DFT results

Al3CuNbTi (R3m) was studied in DFT-LDA, where its density of states within about 0.2 eV of the Fermi level equals 0.625 states/eV per atom.
AuCl (I41/amd) was studied in DFT (PBEsol), where its volume equals 25 Å³/atom.
Mo4STe7 (P3m1) (-3% uniaxial deformation along [0001], cell otherwise fixed) was studied in DFT-LDA, where its energy relative to the unstrained cell equals 5.028 meV/atom and its uniaxial stress, positive in tension equals -2.340 GPa.
YGaSe3 (P3m1) was studied in MACE-MPA-0+D3(BJ) (machine-learned potential), where its shear modulus (Hill average) equals 15.05 GPa, its Young's modulus (Hill average) equals 38.72 GPa, its elastic constant C11 equals 66.57 GPa, its elastic constant C12 equals 25.05 GPa, its elastic constant C13 equals 18.12 GPa and its elastic constant C33 equals 33.98 GPa.